Computed values

compound	symmetry	functional	result
Cd$_4$ZnS$_5$	R3m	GW (G0W0 from HSE06)	calculated energy gap 2.72 eV
LiPH$_2$Se$_2$	C2/m	r²SCAN	shear modulus G 6 GPa; E-modulus 14 GPa